Task: estimate the PBEsol result for neutral Ni$_{\mathrm{Nb}}$ in Nb$_{6}$NiAu in Pm$\bar{3}$, No. 200 (32-atom cell, from the pure elements).
Answer: ΔE$_{f}$ 0.3 eV

Task: estimate the PET-OMat-S (machine-learned potential) result for neutral S$_{\mathrm{Pd}}$ in PdSnS in Pca2$_{1}$, No. 29 (24-atom cell, from the pure elements).
Answer: ΔE$_{f}$ 1.2 eV

Task: estimate the HSE06 result for a neutral Si vacancy in ZrTi2SiO8 in Cmmm (48-atom cell, from the pure elements) (remark: doubtful: it includes the strain energy of another functional's geometry).
Answer: ΔE$_{f}$ 15.4 eV

Q: What does r2SCAN give for neutral V$_{\mathrm{O}}$ in MgAs$_{2}$O$_{6}$ in P$\bar{3}$1m, No. 162 (27-atom cell, from the pure elements)?
A: The ΔE$_{f}$ is 4.2 eV.

Task: estimate the r2SCAN result for neutral Ga$_{\mathrm{In}}$ in In$_{2}$Ga$_{4}$AlSb$_{7}$ in Imm2, No. 44 (28-atom cell, from the pure elements).
Answer: ΔE$_{f}$ 0.0 eV

Task: estimate the HSE06 result for neutral V$_{\mathrm{O}}$ (site 3 of 3) in SrZnB$_{2}$O$_{5}$ in C2, No. 5 (27-atom cell, from the pure elements) (remark: doubtful: it includes the strain energy of another functional's geometry).
Answer: ΔE$_{f}$ 5.3 eV

Task: estimate the PBEsol result for neutral Pd$_{\mathrm{Ti}}$ in Ti$_{2}$PdSi$_{2}$ in P4/mbm, No. 127 (30-atom cell, from the pure elements).
Answer: ΔE$_{f}$ 1.1 eV

Q: What does SCAN+rVV10 give for neutral V$_{\mathrm{As}}$ in Al$_{6}$P$_{4}$AsSb in Pm, No. 6 (48-atom cell, from the pure elements) (remark: doubtful: it includes the strain energy of another functional's geometry)?
A: The ΔE$_{f}$ is 4.3 eV.